{"compound": "β-phase Si3N4(0001) at coverages of 6.0 NH2 nm⁻² and 6.0 NH nm⁻²", "system": "reaction N-SiH2I* + NH2 → N-SiH2(NH2)* + I (ligand's substitution by a radical; following N-H* + SiH2I2 → N-SiH2I* + HI; the grafted Si is bonded to one NH of the surface), calculated in a cell of 1.50 square nanometers", "method": "HSE06-D3(BJ)//r²SCAN+rVV10 with a ωB97M-V cluster correction", "remark": "not checked against measurements; its electronic state is in doubt; the products apart lie too high, without the free I atom's spin-orbit coupling", "desorption energy of the gaseous product [eV]": 0.34}
{"compound": "α-cristobalite SiO2(101) with 4.9 Si-CH3 per nm²", "system": "etch step (*O)3Si(CH3) + HF(g) + HF(g) → (*O)2SiF(CH3) + *OH + HF(g) (HF breaking the Si-O back bond, with a second HF as the proton's relay), 1.63 nm² cell", "method": "HSE06-D3(BJ)//r²SCAN+rVV10 with a CCSD(T) cluster correction", "remark": "not checked against measurements; a better way to the gas may need less", "desorption energy of the gaseous product [eV]": 0.15}